r2SCAN+SOC predicts that the Mg3Y3CuZn2 (10-10) surface (space group #189) (12.8 Å slab) has a DOS within ~0.2 eV of E_F of 0.937 states/eV per atom. mBEEF predicts that a free-standing 2D crystal of Hf3ZrS4Te4 (space group #6) (1L) has a DOS within ~0.2 eV of E_F of 0.098 states/eV per atom. hybrid DFT (HSE06) predicts that the CoPt4Cu5 (001) surface (space group #2) (11.3 Å slab) has a DOS within ~0.2 eV of E_F of 0.276 states/eV per atom, a spin polarization near the Fermi level of -11.92 % and a maximum local spin moment of 2.498 Bohr magnetons. DFT (LDA) gives the (100) surface of Ba2InTe4 (space group P21/m) (7.8 Å film) a DOS within ~0.2 eV of E_F of 0.118 states/eV per atom.